DFT results

ordered Hf₀.₅Zr₀.₅O₂ (No. 7), pair made of Y incorporated on the Hf sublattice and C incorporated on the O sublattice, polar orthorhombic phase, Hf and Zr in alternate (001) planes, charge +1, on the O site with 2 Zr at 2.04 to 2.16 Å and 1 Hf at 2.13 Å / r2SCAN / Bader charge of O (one atom 2.8 Å from the defect's centre, the lower in value of 2 sorts there) -1.35 e / Bader charge of O (one atom 2.8 Å from the defect's centre, the higher in value of 2 sorts there) -1.22 e / Bader charge of O (one atom 2.9 Å from the defect's centre) -1.33 e / Bader charge of O (one atom 3.0 Å from the defect's centre) -1.33 e / Bader charge of O (mean over 2 atoms 3.3 Å from the defect's centre) -1.33 e / Bader charge of O (one atom 3.6 Å from the defect's centre) -1.35 e